{"compound": "uncovered (110) face of tungsten", "system": "C atom (in C6H14N; bonded to H, N and 2 C; one of 2 alike) of the adsorbed product of the step SiH3(NiPr2) → SiH3* + NiPr2*, adsorption density 0.88 nm⁻²", "method": "PBEsol ΔSCF on r²SCAN+rVV10 geometries", "remark": "not checked against measurements; the product may have lower forms", "core-level C 1s binding-energy shift (relative to C bonded to H, N and 2 C in gaseous SiH3(NiPr2), after adding the adsorbate-free surface's work function) [eV]": -0.96}
{"compound": "the reaction H2* + I* → HI* + H* on Mo/Si-terminated tetragonal MoSi2(110)", "method": "r²SCAN+rVV10//rev-vdW-DF2", "remark": "the same calculation in rev-vdW-DF2 missed its lab check", "activation energy Ea (reference: reactants adsorbed separately) [eV]": 1.44}
{"compound": "hexagonal Ta5N6", "space_group": "P6_3/mcm", "system": "substitutional Sb on the N site", "method": "r2SCAN", "remark": "not checked against measurements; the ideal crystal is unstable in this method", "solution energy of Sb relative to bulk Sb and N2 [eV]": 7.44}
{"compound": "perovskite SrTiO3 with 2 Nd for Sr and 2 Al for Ti in 8 formula units", "system": "one quasi-random cell, stress-free, space group Amm2, pseudocubic axes a ≤ b ≤ c, single domain at 0 K and fixed strain", "method": "LDA", "remark": "the same calculation in r2SCAN+rVV10 missed its lab check; functionals disagree on whether it's polar; the cell is polar, so this may be a frozen ferroelectric's response; omits the quantum motion that keeps real SrTiO3 non-polar", "mean static dielectric constant ε0": 155, "static relative permittivity along the a axis": 267, "b-axis static dielectric constant": 98.7, "static relative permittivity along the c axis": 98.7}
{"compound": "gaseous MnCp(CO)(NH3)", "system": "name: ammine(carbonyl)(cyclopentadienyl)manganese", "method": "G0W0@ωB97X-D3(BJ)//ωB97X-D3(BJ)", "remark": "not checked against measurements; a ground state's spin is unsure", "BE of occupied level 25 (levels counted from the highest, degeneracies grouped) [eV]": 32.3}
{"compound": "BCl3 adsorbate on the W-terminated face of bare WC(0001)", "system": "associative (non-dissociative) adsorption at 1.14 nm⁻²", "method": "vdW-DF2", "remark": "at best metastable, as a reacted form is lower in r2SCAN+rVV10", "shortest Cl_ads–W_surf bond distance [Å]": 2.67}
{"compound": "bond-breaking step HCOOH* → HCO* + OH* on Ir(111) with a pre-adsorbed (EtCp) layer of 1.9 nm⁻²", "system": "lateral cell area: 1.61 nm²", "method": "harmonic transition-state theory on RPBE//rev-vdW-DF2", "remark": "any barrier to entering the layer is left out", "common logarithm of the reaction probability per surface collision from the gas phase at 300 °C, layer blocking not included": -12.2}
{"compound": "α-AlF3(01-12) at the hexacoordinated surface site", "system": "ligand transfer F* + SiHCl(CH3)2 → H* + SiFCl(CH3)2, which hands H to a top Al atom (originally bonded to 6 F), A = 1.92 nm² per surface cell", "method": "r²SCAN+rVV10", "remark": "this method missed its lab check on barriers; a higher saddle may lie on the way; a lower path may exist; the barrier may be largely the molecule's release from another site", "barrier height measured from the adsorbed state [eV]": 1.02, "saddle-point energy relative to the separated reactants [eV]": -0.09, "reverse activation energy from the adsorbed products [eV]": 0.86, "overall activation barrier including product desorption (maximum energy increase from any state to a subsequent one) [eV]": 1.62}
{"compound": "aqueous oxidation of the Ge-H bond in GeH3-H by H2O2 with HCl", "system": "3 more explicit waters, c(etchant) = 1 mol/L, etchant preassembled, oxidation in one step", "method": "ωB97M-V/SMD//B3LYP-D4", "remark": "this method missed its lab check", "G_rel of the reactant complex (RC) at 25 °C, with the infinitely separated reactants set to zero [kJ mol⁻¹]": 23.3, "ΔG of the product complex vs. separated reactants (25 °C) [kJ mol⁻¹]": -359.4}
{"compound": "vapor-phase conversion of Pt(CH3)2(CO) and N2O to PtO(CH3)2(CO) and N2 via oxygen transfer", "method": "ωB97X-D3(BJ)", "entropy of reaction at 298 K and 1 bar [J/(mol K)]": -6.1, "zero-point vibrational energy contribution to the heat of reaction [kJ mol⁻¹]": -2.5}
{"compound": "theta-Al2O3", "space_group": "C2/m", "system": "interstitial H next to interstitial H, charge -1, spin 1/2, about C1 symmetry, nucleus: O with 4 Al at 1.83 to 2.01 Å, 2.24 Å from the atom with the most spin", "method": "r²SCAN on HSE06 geometries", "remark": "this charge is never the stable one; in a test radical the isotropic part was over 25% off the all-electron value", "¹⁷O isotropic hyperfine coupling constant [MHz]": -27.8, "electron–nuclear dipolar coupling constant T for ¹⁷O (A∥ = A_iso + 2T) [MHz]": -5.50}
{"compound": "PtAl2", "space_group": "Fm-3m", "system": "fluorite-type structure, under a constant hydrostatic tension of 2 GPa, in tension along [100], other stresses relaxed, stress and strain counted from the hydrostatic state", "method": "r2SCAN", "remark": "past the first instability in r2SCAN", "bond length d of the most stretched Al–Al pair at a tensile strain of 55% [Å]": 4.594, "bond length d of the most stretched Al–Al pair at a tensile strain of 57.5% [Å]": 4.668, "bond length d of the most stretched Al–Al pair at a tensile strain of 60% [Å]": 4.742}
{"compound": "aminated m-HfO2(001) surface with bridging NH2 and bridging OH coverages of 3.8 and 3.8 nm⁻², respectively", "system": "surface O atom (bonded to 2 Hf, and to B of the adsorbate; 0.3 Å below the adsorbate-free surface's top heavy atom) beside intact adsorbed BF3, adsorption density 0.95 nm⁻²", "method": "r²SCAN ΔSCF on r²SCAN+rVV10 geometries", "remark": "its lab check passed, but had no case like this; the surface is metastable, as it has a lower form", "O 1s binding energy (referenced to the vacuum level of the adsorbate-free surface, calibrated to one measured line) [eV]": 535.69, "O 1s binding energy shift relative to the substrate peak [eV]": 0.98, "initial-state O 1s chemical shift referenced to the substrate signal [eV]": 0.20, "final-state contribution to the O 1s core-level shift relative to the substrate peak [eV]": 0.78}
{"compound": "a-In–Ga–Zn–O with cation ratio In:Ga:Zn = 1:3:6", "system": "Ga atom (bonded to 4 O; 2.44 Å from the defect) at interstitial H (charge -1; as H on metal; nearest metals Zn at 1.7 Å, Ga at 1.9 Å, Zn at 2.1 Å, Ga at 2.4 Å and Zn at 2.9 Å)", "method": "HSE06 on r²SCAN geometries", "remark": "such values missed their lab check; a learned potential made the glass; usually not the lowest form at this charge", "NQCC C_Q for Ga-71 [MHz]": 15.2}
{"compound": "the reaction RhO(EtCp)* → RhO* + (EtCp)* on Rh(100)", "method": "RPBE//rev-vdW-DF2", "remark": "this method puts whole depositions too far uphill; a bond is so stretched that an adsorbate may be little more than its pieces", "surface reaction energy ΔE, each adsorbate in its own cell [eV]": -0.39}
{"compound": "orthorhombic Si2CN4", "space_group": "Aea2", "system": "substitutional Pb on the Si site, growth conditions Δμ_Pb = 0 eV and Δμ_Si = -2.98 eV, measured from the elemental solids or gases", "method": "r²SCAN with HSE06 band edges", "remark": "the host itself is unstable; the chemical potentials are unsure; not converged with the cell's size; not checked against measurements", "formation energy (charge 0, Fermi level at VBM) [eV]": 3.43, "formation energy (charge -1, Fermi level at VBM) [eV]": 5.85, "formation energy (charge -2, Fermi level at VBM) [eV]": 8.38, "formation energy with the Fermi level at midgap [eV]": 2.60}